At the harmonic transition-state theory on rev-vdW-DF2 level, CNH(ads) → CN(ads) + H(ads) on the Rh(111) surface (remark: this method missed its lab check on barriers) shows a log₁₀ of the forward rate constant k_f (s⁻¹) at 200 °C of 3.4, a log₁₀ of the forward rate constant k_f (s⁻¹) at 300 °C of 5.1, a log₁₀ of the forward rate constant k_f (s⁻¹) at 400 °C of 6.3 and a log10 of the reverse rate constant in s⁻¹ at 300 °C, per site at unit coverages of 6.6.
According to harmonic transition-state theory on RPBE//rev-vdW-DF2, the reaction CH2C* → CH2* + C* on Al-terminated γ-TiAl(110) has a log₁₀ of the forward rate constant k_f (s⁻¹) at 200 °C of -2.5, a log₁₀ of the forward rate constant k_f (s⁻¹) at 300 °C of 0.1, a log₁₀ of the forward rate constant k_f (s⁻¹) at 400 °C of 2.0 and a log10 of the reverse rate constant in s⁻¹ at 300 °C, per site at unit coverages of -0.3.
According to harmonic transition-state theory on r2SCAN+rVV10//rev-vdW-DF2, CCHC* → CHC* + C* on Ru(10-11) (remark: the same calculation in rev-vdW-DF2 missed its lab check on barriers) has a log₁₀ of the forward rate constant k_f (s⁻¹) at 200 °C of 10.1, a log₁₀ of the forward rate constant k_f (s⁻¹) at 300 °C of 10.7, a log₁₀ of the forward rate constant k_f (s⁻¹) at 400 °C of 11.1 and a log10 of the reverse rate constant in s⁻¹ at 300 °C, per site at unit coverages of 1.8.
According to harmonic transition-state theory on rev-vdW-DF2, CH3N(CH2)CHCH(CH3)O* → CH3CH(O)CHN(CH2)CH2* + H* on the Si-terminated NiSi2(111) surface (remark: this method missed its lab check on barriers; the barrier may be too low, as DFT didn't follow the whole path) has a log₁₀ of the forward rate constant k_f (s⁻¹) at 200 °C of 4.3, a log₁₀ of the forward rate constant k_f (s⁻¹) at 300 °C of 5.7, a log₁₀ of the forward rate constant k_f (s⁻¹) at 400 °C of 6.7 and a log10 of the reverse rate constant in s⁻¹ at 300 °C, per site at unit coverages of 5.7.
At the harmonic transition-state theory on RPBE//rev-vdW-DF2 level, Mo(CH2CHCH2)* → Mo* + CH2CHCH2* on the Mo(321) surface (remark: the barrier may be too low, as DFT didn't follow the whole path) shows a log₁₀ of the forward rate constant k_f (s⁻¹) at 200 °C of 6.0, a log₁₀ of the forward rate constant k_f (s⁻¹) at 300 °C of 7.3, a log₁₀ of the forward rate constant k_f (s⁻¹) at 400 °C of 8.2 and a log10 of the reverse rate constant in s⁻¹ at 300 °C, per site at unit coverages of 6.0.
According to harmonic transition-state theory on rev-vdW-DF2, F ligand loss on Al/Co-terminated CoAl(110) (Al(CH3CH(CH2)CH3)F2* → Al(CH3CH(CH2)CH3)F* + F*) (remark: this method missed its lab check on barriers) has a log₁₀ of the forward rate constant k_f (s⁻¹) at 200 °C of 5.7, a log₁₀ of the forward rate constant k_f (s⁻¹) at 300 °C of 7.1, a log₁₀ of the forward rate constant k_f (s⁻¹) at 400 °C of 8.0, a log10 of the reverse rate constant in s⁻¹ at 300 °C, per site at unit coverages of 11.7 and a log₁₀ of the surface reaction probability per collision from the gas phase at 300 °C of 0.0.
At the harmonic transition-state theory on RPBE//rev-vdW-DF2 level, COH* → OH* + C* on Ni(111) shows a log₁₀ of the forward rate constant k_f (s⁻¹) at 200 °C of -7.5, a log₁₀ of the forward rate constant k_f (s⁻¹) at 300 °C of -4.0, a log₁₀ of the forward rate constant k_f (s⁻¹) at 400 °C of -1.5 and a log10 of the reverse rate constant in s⁻¹ at 300 °C, per site at unit coverages of 2.8.
According to harmonic transition-state theory on optB88-vdW//rev-vdW-DF2, RuH2(PF3)(a) → RuH2(a) + PF3(a) on the (110) face of CsCl-prototype RuSi terminated by both Ru and Si (remark: the same calculation in rev-vdW-DF2 missed its lab check on barriers; no saddle was found on the path) has a log₁₀ of the forward rate constant k_f (s⁻¹) at 200 °C of 6.8, a log₁₀ of the forward rate constant k_f (s⁻¹) at 300 °C of 8.0, a log₁₀ of the forward rate constant k_f (s⁻¹) at 400 °C of 8.9 and a log10 of the reverse rate constant in s⁻¹ at 300 °C, per site at unit coverages of 9.4.